amorphous In-Ga-Zn-O (In:Ga:Zn = 1:1:2), Ga atom (bonded to 4 O at 1.85 to 1.87 Å), non-defective cell, melt-quench realization 7 by r²SCAN with semicore states (remark: such values missed their lab check; a learned potential made the glass) → ⁷¹Ga C_Q -7.2 MHz
amorphous Ga-Zn-O with Ga:Zn = 5:1, Ga atom (bonded to 4 O; to 5 O without the defect; 2.44 Å from the defect) at an O vacancy (charge +2; the missing O was bonded to 2 Ga and 1 Zn; nearest metals Zn at 2.2 Å, Ga at 2.4 Å, Ga at 2.9 Å, Zn at 3.3 Å and Ga at 3.3 Å) by r2SCAN (remark: such values missed their lab check; a learned potential made the glass; includes a lasting rearrangement of the glass) → ⁷¹Ga C_Q 16.1 MHz, EFG tensor asymmetry 0.53
amorphous Ga2O3 (a-Ga2O3), Ga atom (bonded to 6 O at 1.94 to 2.10 Å), non-defective cell, melt-quench realization 6 by r²SCAN with semicore states (remark: such values missed their lab check; a learned potential made the glass) → ⁷¹Ga C_Q -8.8 MHz
amorphous Ga-Zn oxide (Ga:Zn = 1:1), Ga atom (bonded to 4 O; 1.98 Å from the defect) at an O vacancy (charge 0; the missing O was bonded to 2 Ga and 1 Zn; nearest metals Ga at 1.4 Å, Zn at 1.9 Å, Ga at 2.0 Å, Ga at 3.3 Å and Ga at 3.4 Å) by LAK on r²SCAN geometries (remark: such values missed their lab check; a learned potential made the glass) → ⁷¹Ga C_Q 21.0 MHz